* pristine Mo(110), surface Mo atom (bonded to 2 H and 10 Mo, and to 2 C of the adsorbate; level with the adsorbate-free surface's top heavy atom) beside reacted SiH3(NEt2) (split into C4H11NSi (on Mo) and 2 × H (on Mo)), 0.89 nm⁻² coverage: r2SCAN+rVV10 (remark: other products may be lower) Mo–H bond length 2.14 angstrom, minimum Mo–Mo bond length 2.66 angstrom, maximum bond distance r<sub>max</sub>(Mo–Mo) 3.18 angstrom, distance from Mo to the nearest C atom of the adsorbate 2.49 angstrom, distance from Mo to its farthest bonded C neighbour in the adsorbate 2.58 angstrom